Simulation summary

DFT (r2SCAN) gives Y2Pt8P (Amm2) a reflectance at 450 nm of 56 %, a reflectance at 550 nm of 60 %, a reflectance at 633 nm of 62 % and a reflectance at 650 nm of 62 %.
DFT (r2SCAN) predicts that Zr₃Ni₆Ga₂ (Im3̄m) has a reflectance at 450 nm of 57 %, a reflectance at 550 nm of 62 %, a reflectance at 633 nm of 67 % and a reflectance at 650 nm of 67 %.
DFT (r2SCAN) predicts that InSn (Cmmm) has a reflectance at 450 nm of 86 %, a reflectance at 550 nm of 86 %, a reflectance at 633 nm of 82 % and a reflectance at 650 nm of 82 %.
DFT (r2SCAN) gives Sr₂Ge₂Si (C2/m) a reflectance at 450 nm of 42 %, a reflectance at 550 nm of 39 %, a reflectance at 633 nm of 39 % and a reflectance at 650 nm of 39 %.
DFT (r2SCAN) predicts that Mn2NbAl (Fm-3m) has a reflectance at 450 nm of 52 %, a reflectance at 550 nm of 48 %, a reflectance at 633 nm of 50 % and a reflectance at 650 nm of 51 %.
DFT (r2SCAN) predicts that Cu2Au8Ge (Immm) has a reflectance at 450 nm of 54 %, a reflectance at 550 nm of 67 %, a reflectance at 633 nm of 71 % and a reflectance at 650 nm of 72 %.
DFT (r2SCAN) predicts that Ba₂Au₃Al₄Si (P4̄m2) has a reflectance at 450 nm of 51 %, a reflectance at 550 nm of 58 %, a reflectance at 633 nm of 58 % and a reflectance at 650 nm of 58 %.
r2SCAN+rVV10 gives Y₄Bi₃As (Cmmm) a reflectance at 450 nm of 39 %, a reflectance at 550 nm of 38 %, a reflectance at 633 nm of 39 % and a reflectance at 650 nm of 39 %.
DFT (r2SCAN) gives PdAsSe (P2₁3) a reflectance at 450 nm of 46 %, a reflectance at 550 nm of 44 %, a reflectance at 633 nm of 46 % and a reflectance at 650 nm of 47 %.
DFT (r2SCAN) gives YMg₂ Laves phase a reflectance at 450 nm of 54 %, a reflectance at 550 nm of 46 %, a reflectance at 633 nm of 49 % and a reflectance at 650 nm of 52 %.
DFT (r2SCAN) gives HfAuZn₂ (Cmcm) a reflectance at 450 nm of 53 %, a reflectance at 550 nm of 55 %, a reflectance at 633 nm of 54 % and a reflectance at 650 nm of 54 %.
DFT (r2SCAN) predicts that Zr₂SiAsS₂ (P4̄m2) has a reflectance at 450 nm of 42 %, a reflectance at 550 nm of 43 %, a reflectance at 633 nm of 40 % and a reflectance at 650 nm of 39 %.
DFT (r2SCAN) gives body-centered cubic Li a reflectance at 450 nm of 96 %, a reflectance at 550 nm of 97 %, a reflectance at 633 nm of 97 % and a reflectance at 650 nm of 97 %.
DFT (r2SCAN) predicts that Ti₂Cu₄GaAl (P4/mmm) has a reflectance at 450 nm of 36 %, a reflectance at 550 nm of 36 %, a reflectance at 633 nm of 44 % and a reflectance at 650 nm of 45 %.
DFT (r2SCAN) predicts that Y4GeCBi (Cmcm) has a reflectance at 450 nm of 39 %, a reflectance at 550 nm of 41 %, a reflectance at 633 nm of 39 % and a reflectance at 650 nm of 38 %.
DFT (r2SCAN) gives ordered Hf₀.₅Zr₀.₅Fe (Fm3̄m) a reflectance at 450 nm of 50 %, a reflectance at 550 nm of 51 %, a reflectance at 633 nm of 53 % and a reflectance at 650 nm of 54 %.